Formula; Space group; Theory; Density of states within about 0.2 eV of the Fermi energy [states/eV per atom]
ZrTi2Nb2N5; R3m; WC; 0.443